Computed values

## W₈Cr [I4/mmm, #139]
r²SCAN results
shortest W–Cr bond length: 2.69 Å
nearest-neighbour W–W distance: 2.71 Å

## Hg₃Tl₄O₂ [C2/m, #12]
r2SCAN+rVV10 results
mean atomic volume: 24.9 Å³ per atom

## Cs₂LiGdBr₆ [Fm3̄m, #225]
r2SCAN+rVV10 results
N_v at room temperature: 3.8e+20 cm^-3
energy separation to the next valence band of the same spin: 0.00 eV
energy distance to the opposite-spin VBM: 0.00 eV

## Cs₃PbCd₂Br₉ [P3̄m1, #164]
r2SCAN+rVV10 results
mean net atomic charge of Cs from Bader analysis: 0.87 e
mean net atomic charge of Pb from Bader analysis: 1.20 e
mean net atomic charge of Cd from Bader analysis: 1.09 e
mean net atomic charge of Br from Bader analysis: -0.67 e

## Sr₈Bi₂Sb₃ [Cmmm, #65]
r2SCAN+rVV10 results
mean atomic volume: 39.5 Å³ per atom

## Cs₂KScSb₂ [Ibam, #72]
HSE06 results
calculated E_g (direct): 1.80 eV
calculated band gap in the presence of spin-orbit coupling: 1.76 eV
calculated direct band gap with SOC: 1.77 eV

## ScZr6Fe2 [C2/m]
r²SCAN results
average volume of scandium atoms by Bader partitioning: 13.3 Å3
average volume of zirconium atoms by Bader partitioning: 20.7 Å3
average volume of iron atoms by Bader partitioning: 22.9 Å3

## SrCaMgF₆ [P3̄1c, #163]
r²SCAN results
energy offset between the first and second valence bands: 0.00 eV

## Ba₂BeAs₂ [Ibam, #72]
r2SCAN with spin–orbit coupling results
spin splitting of the valence band: 0.00 meV
VB spin-splitting coefficient α: 0.00 eV Å
energy separation of the spin-split conduction bands: 0.00 meV
spin-splitting parameter α of the conduction band: 0.00 eV Å

## RhPd₂Pt [P6₃/mmc, #194]
r²SCAN results
mean net atomic charge of Rh from Bader analysis: 0.08 e
mean net atomic charge of Pd from Bader analysis: 0.03 e
mean net atomic charge of Pt from Bader analysis: -0.14 e

## CoInSn [F-43m]
r²SCAN results
reflectance trough wavelength: 560 nm
dip reflectance: 51 %

## β-Y2NCl3 [C2/m]
r²SCAN results
conduction-band effective mass: 1.80 m_e

## K₂(ClF₄)(HF₂) [P1̄, #2]
r²SCAN results
energy offset between the first and second valence bands: 0.51 eV

## MgAs4 [P21/c]
r²SCAN results
conduction-band effective mass: 0.36 m_e

## MnSb₂S₄ [C2/m, #12]
r2SCAN+rVV10 results
convex hull distance ΔE_hull: 13 meV/atom
E_coh: 3.58 eV per atom
crystallographic density D_x: 4.00 g/cc
formation energy with SOC: -0.523 eV per atom
observed: MnSb2S4 (Pnma): density 4.512 g/cm³ (single crystal, 295 K, X-ray density, single-crystal X-ray diffraction)

## Fe₁₄GaSi [P4/mmm, #123]
r²SCAN results
n(Fe 3d) per atom summed over filled states: 6.8
occupied Fe 3d band center relative to the Fermi level: -2.65 eV
n(Ga 4s) per atom summed over filled states: 1.3
occupied Ga 4s band center relative to the Fermi level: -7.76 eV
n(Ga 4p) per atom summed over filled states: 2.8
occupied Ga 4p band center relative to the Fermi level: -4.16 eV